Computed values

crystal & system & method & remark & segregation energy from a substitutional site in bulk Si (negative if bound) (most stable site) [eV] \\
\hline
Cu substituting for Si at the Σ5 (310)[001] symmetric tilt grain boundary in diamond-cubic Si & charge state 0, single solute atom in a 0.94 nm² boundary cell & HSE06 & not checked against measurements & -0.81 \\